DFT results

| compound | system | method | remark | result |
|---|---|---|---|---|
| trivalent Si center back-bonded to two Si atoms and one O atom near the interface of Si(001)/SiO2/HfO2 | 0.6 Å into the Si from interface 1, the upper (001) face of Si against SiO2, total charge 0, reaction: Si-H + HF → Si-F + H2 | r²SCAN | one path at one site in one model; not checked against measurements | ΔE‡ (forward) 0.76 eV; back-reaction barrier, E_b,rev 2.70 eV; reaction energy, ΔE -1.95 eV |
| O vacancy near the amorphous Al2O3/amorphous In3GaZn2O8 interface | 2.4 Å into the amorphous In3GaZn2O8 from interface 2, total charge 0, reaction: the O vacancy + H2 → 2 H on its cations | r²SCAN | one path at one site in one model; not checked against measurements | ΔE‡ (forward) 1.37 eV; back-reaction barrier, E_b,rev 0.91 eV; reaction energy, ΔE 0.46 eV |
| SiO2 on Si0.75Ge0.25(001) strained to Si | Si dangling bond (backed by two Si and one Ge, a centre of the Pb family) near the interface, 0.9 Å into the Si0.75Ge0.25 from interface 1, total charge 0, reaction: Si• + H2 → Si-H + H | HISS | one path at one site in one model; the released atom ends up bonded, not free; the same calculation in HSE06 missed its lab check | ΔE‡ (forward) 1.06 eV |
| missing O atom near the interface of an Al2O3 film on GaN(0001) | 2.7 Å into the amorphous Al2O3 from interface 1, the Ga face, (0001), of GaN against Al2O3, total charge 0, reaction: the O vacancy + H2 → 2 H on its cations | r²SCAN | one path at one site in one model; the reactants have a lower arrangement; not checked against measurements | ΔE‡ (forward) 0.09 eV; reaction energy, ΔE -1.66 eV |
| •N≡Ga3 center near the Si3N4 interface with polar GaN surfaces | 0.9 Å into the GaN from interface 2, the N face, (000-1), of GaN against Si3N4, total charge 0, reaction: N• + H2 → N-H + H | HSE | one path at one site in one model; the released atom ends up bonded, not free; an end point may not be fully relaxed; more than one step, with one saddle converged; not checked against measurements | ΔE‡ (forward) 0.26 eV |
| near-interfacial As-centered dangling bond (back-bond atoms: 2 Ga) in Al2O3-covered, As-terminated GaAs(001) | 0.7 Å into the GaAs from interface 1, the upper As-terminated (001) face of GaAs against Al2O3, total charge 0, reaction: As• + H2 → As-H + H | HISS | one path at one site in one model; a route with other bond changes is lower; the released atom ends up bonded, not free; not checked against measurements | ΔE‡ (forward) 0.58 eV |
| an N dangling bond (backed by three Ga) near the interface of SiO2 on the polar faces of GaN | 1.0 Å into the GaN from interface 2, the N face, (000-1), of GaN against SiO2, total charge 0, reaction: among the atoms of N-H + H′2, a step that breaks H-H and forms N-H and Si-H | r²SCAN+rVV10 | one path at one site in one model; a more direct path may be much lower; not checked against measurements | ΔE‡ (forward) 0.91 eV; back-reaction barrier, E_b,rev 0.75 eV |
| O vacancy near the amorphous HfO2/amorphous In2O3 interface | 0.0 Å into the amorphous HfO2 from interface 1, total charge +1, reaction: H in the O vacancy → the vacancy + H on a nearby anion | HISS | one path at one site in one model; an end point may not be fully relaxed; may include a change elsewhere in the stack; more than one step, with one saddle converged; not checked against measurements | ΔE‡ (forward) 2.35 eV |
| O dangling bond (backed by one Si) near the interface of SiO2 on Si(001) | 3.8 Å into the amorphous SiO2 from interface 1, total charge 0, reaction: O-H → bare O + H on a nearby anion | r²SCAN | one path at one site in one model; a route with other bond changes is lower; not checked against measurements | ΔE‡ (forward) 2.58 eV; back-reaction barrier, E_b,rev 0.29 eV |
| Si dangling bond with two C back-bonds and one N back-bond near the nitridated SiO2/4H-SiC(11-20) interface | 0.6 Å into the 4H-SiC from interface 2, total charge 0, reaction: Si-H → bare Si + H on a nearby anion | HSE | one path at one site in one model; this method missed its lab check | ΔE‡ (forward) 3.26 eV; back-reaction barrier, E_b,rev 1.50 eV; reaction energy, ΔE 1.77 eV |
| a Si dangling bond (backed by two Si and one Ge) near the interface of HfO2/SiO2 on Si0.75Ge0.25(001) strained to Si | 0.4 Å into the Si0.75Ge0.25 from interface 1, the upper (001) face of Si0.75Ge0.25 against SiO2, total charge +1, reaction: Si-H + H in a bond of the channel → bare Si + H2 | r²SCAN | one path at one site in one model; the reactants have a lower arrangement; the same calculation in HSE06 missed its lab check | ΔE‡ (forward) 0.85 eV; reaction energy, ΔE 0.21 eV |
| an O vacancy near the interface of Al2O3 on cation-terminated In0.5Ga0.5As(001) | 0.1 Å into the In0.5Ga0.5As from interface 1, the upper cation-terminated (001) face of In0.5Ga0.5As against Al2O3, total charge +2, reaction: H in the O vacancy + H on a nearby anion → the vacancy + H2 | HISS | one path at one site in one model; not checked against measurements | ΔE‡ (forward) 1.67 eV |
| O vacancy near the interface of monoclinic HfO2 with its (001) face on amorphous SiO2 | 2.2 Å into the amorphous SiO2 from interface 1, total charge 0, reaction: among the atoms of Si-Si + a free H atom, a step that breaks Si-Si and Si-O and forms Si-H | LC-ωPBE | one path at one site in one model; a more direct path may be much lower; not checked against measurements | ΔE‡ (forward) 0.10 eV; back-reaction barrier, E_b,rev 1.27 eV |
| C dangling bond (backed by three C) near the interface of SiO2 on diamond(111) | 0.8 Å into the diamond from interface 2, total charge 0, reaction: C• + H2 → C-H + H | r²SCAN+rVV10 | one path at one site in one model; not checked against measurements | ΔE‡ (forward) 0.06 eV; back-reaction barrier, E_b,rev 0.26 eV; reaction energy, ΔE -0.20 eV |
| intact In–O bond close to the interface between amorphous SiO2 and the amorphous InGaZnO4 beneath it (model 2) | 0.4 Å into the amorphous SiO2 from interface 1, total charge 0, reaction: In-O + HF → In-F + H-O | r²SCAN | one path at one site in one model; the bonds that change differ from those named; not checked against measurements | ΔE‡ (forward) 1.23 eV |
| O vacancy near the amorphous Al2O3/amorphous InGaZn4O7 interface | 0.2 Å into the amorphous InGaZn4O7 from interface 2, total charge 0, reaction: the O vacancy + H2 → 2 H on its cations | r²SCAN+rVV10 | one path at one site in one model; not checked against measurements | ΔE‡ (forward) 0.85 eV; back-reaction barrier, E_b,rev 1.05 eV; reaction energy, ΔE -0.20 eV |
| O vacancy near the amorphous ZrO2/amorphous Al2O3 interface | 0.6 Å into the amorphous ZrO2 from interface 1, total charge +1, reaction: H in the O vacancy → the vacancy + H on a nearby anion | HISS | one path at one site in one model; not checked against measurements | ΔE‡ (forward) 2.61 eV; back-reaction barrier, E_b,rev 0.50 eV; reaction energy, ΔE 2.11 eV |
| •Ge≡O3 defect near the GeO2/Ge(001) interface | 3.7 Å into the amorphous GeO2 from interface 2, total charge +1, reaction: Ge-H + H on an anion → bare Ge + H2 | HISS | one path at one site in one model; not checked against measurements | ΔE‡ (forward) 1.55 eV; back-reaction barrier, E_b,rev 0.03 eV; reaction energy, ΔE 1.53 eV |
| a Si dangling bond (backed by two N and one O) near the interface of Si2N2O on Si(001) | 3.5 Å into the amorphous Si2N2O from interface 1, total charge 0, reaction: Si• + HF → Si-F + H | r²SCAN | one path at one site in one model; the released atom ends up bonded, not free; an end point may not be fully relaxed; not checked against measurements | ΔE‡ (forward) 0.90 eV; back-reaction barrier, E_b,rev 1.54 eV; reaction energy, ΔE -0.64 eV |
| an O vacancy near the interface of amorphous HfO2 on amorphous InGa3Zn2O8 | 2.0 Å into the amorphous HfO2 from interface 1, total charge +1, reaction: H in the O vacancy → the vacancy + H on a nearby anion | r²SCAN | one path at one site in one model; may include a change elsewhere in the stack; not checked against measurements | ΔE‡ (forward) 1.60 eV |
| near-interface Ge dangling bond backed by three Ge, SiO2 on Ge(001) | 0.7 Å into the Ge from interface 1, total charge +1, reaction: Ge-H + H in a bond of the channel → bare Ge + H2 | HSE | one path at one site in one model; not checked against measurements | ΔE‡ (forward) 0.87 eV; back-reaction barrier, E_b,rev 0.75 eV; reaction energy, ΔE 0.12 eV |
| O vacancy near the amorphous Al2O3/amorphous InGa3Zn2O8 interface | 1.7 Å into the amorphous InGa3Zn2O8 from interface 2, total charge 0, reaction: the O vacancy + H2 → 2 H on its cations | HISS | one path at one site in one model; an end point may not be fully relaxed; not checked against measurements | ΔE‡ (forward) 1.22 eV; back-reaction barrier, E_b,rev 1.45 eV; reaction energy, ΔE -0.23 eV |
| host O atom near the interface of a-HfO2 on a-InGaZnO4 | 1.8 Å into the amorphous HfO2 from interface 1, total charge +1, reaction: O-H → H on another O, sought towards the channel's middle | HISS | one path at one site in one model; not checked against measurements | ΔE‡ (forward) 0.32 eV; back-reaction barrier, E_b,rev 0.54 eV; reaction energy, ΔE -0.22 eV |